First-principles data

Within HSE06, AlSi7C7N in R3m is found to have a ρ of 3.24 g/cc and an energy above the convex hull of competing phases of 80 meV atom⁻¹.

Fe5SiB2 in I4/mcm was studied in r2SCAN, where its ρ equals 6.92 g/cc, its energy above the convex hull of competing phases equals -3 meV atom⁻¹, its crystal binding energy relative to isolated atoms equals 5.31 eV/atom and its density of states at the Fermi level equals 0.52 per eV per atom.

SnTe in P213 was studied in r2SCAN, where its ρ equals 5.94 g/cc, its energy above the convex hull of competing phases equals 29 meV atom⁻¹ and its crystal binding energy relative to isolated atoms equals 3.00 eV/atom. In the lab, SnTe (Fm-3m) shows a density of 6.45 g/cm³ (298 K) and a cohesive energy of 568 kJ/mol, or 2.94 eV per atom (heats of formation).

Within r2SCAN, Ga2SrP2 in R-3m is found to have a ρ of 4.29 g/cc, an energy above the convex hull of competing phases of 12 meV atom⁻¹ and a crystal binding energy relative to isolated atoms of 3.64 eV/atom.

ScPtH in P4/mmm was studied in PBEsol, where its ρ equals 10.74 g/cc, its energy above the convex hull of competing phases equals 122 meV atom⁻¹ and its density of states at the Fermi level equals 0.54 per eV per atom.

W3MoS8 in P-6m2 was studied in r²SCAN+rVV10, where its ρ equals 6.91 g/cc, its energy above the convex hull of competing phases equals 0 meV atom⁻¹ and its crystal binding energy relative to isolated atoms equals 5.59 eV/atom.

Within r2SCAN, BaAl4 in I4/mmm is found to have a ρ of 3.45 g/cc, an energy above the convex hull of competing phases of -106 meV atom⁻¹, a crystal binding energy relative to isolated atoms of 3.56 eV/atom and a density of states at the Fermi level of 0.23 per eV per atom. As measured, BaAl4 (I4/mmm) has a density of 3.54 g/cm³ (X-ray density).

strontium metaborate (SrB2O4) in Aea2 was studied in r2SCAN, where its ρ equals 3.34 g/cc and its crystal binding energy relative to isolated atoms equals 6.53 eV/atom.

Within r2SCAN, Sc2SiBSe in P-6m2 is found to have a ρ of 4.35 g/cc, an energy above the convex hull of competing phases of 85 meV atom⁻¹, a crystal binding energy relative to isolated atoms of 5.42 eV/atom and a density of states at the Fermi level of 0.30 per eV per atom.

Within r2SCAN, marcasite-type RuAs2 in Pnnm is found to have a ρ of 8.24 g/cc, an energy above the convex hull of competing phases of -139 meV atom⁻¹ and a crystal binding energy relative to isolated atoms of 4.46 eV/atom. In experiments on it, the density is 8.25 g/cm³ (anduoite (marcasite type)).

Hf2O in P-31m was studied in PBEsol, where its ρ equals 13.79 g/cc, its energy above the convex hull of competing phases equals 5 meV atom⁻¹ and its density of states at the Fermi level equals 0.28 per eV per atom.

Within r2SCAN, Sn2Na2O3 in I213 is found to have a ρ of 4.76 g/cc, an energy above the convex hull of competing phases of 131 meV atom⁻¹ and a crystal binding energy relative to isolated atoms of 3.97 eV/atom.